MoSSe (space group P63mc), -0.8% uniaxial strain along [1-100] by GFN1-xTB (tight binding) (remark: doubtful: it relaxed to a cell whose proportions differ from the given one's by over 8%) => electron band mass 0.88 m₀
SnSi4 (space group Cm), +2.4% biaxial strain in the (001) plane by GFN1-xTB (tight binding) => energy relative to the unstrained structure 11.81 meV/atom, average in-plane normal stress (+ tensile, − compressive) 3.169 GPa
Pb5Zr3Ti2O15 (space group R3m), -1.2% biaxial strain in the (0001) plane by PBE (remark: doubtful) => electron band mass 2.24 m₀
ordered Hg0.5Zn0.5Se (space group C2/m) by LDA (remark: doubtful: it includes the strain energy of another functional's geometry) => relative total energy (P-3m1 phase taken as zero) 22.37 meV/atom
LuO8ScTa2 (space group P2), +1.5% uniaxial strain along [001] by PBE (remark: doubtful) => electron band mass 2.16 m₀
ordered Mg0.75Zn0.25O (space group C2/m), -3.6% biaxial strain in the (001) plane, other dimensions held by PBEsol => electron band mass 0.34 m₀
VN (space group P63mc) by LDA (remark: doubtful: it includes the strain energy of another functional's geometry) => relative total energy (P63/mmc phase taken as zero) 384.5 meV/atom
carbon dioxide (space group Fd-3m) by MACE-MPA-0+D3(BJ) (machine-learned potential) => G_VRH 155.8 GPa, Young's modulus (Voigt–Reuss–Hill average) 397.8 GPa, elastic constant C11 424.6 GPa, elastic constant C12 232.4 GPa, elastic constant C44 215.5 GPa; vs lab value: CO2 (solid, Pa-3): Young's modulus 13.12 GPa (80 K)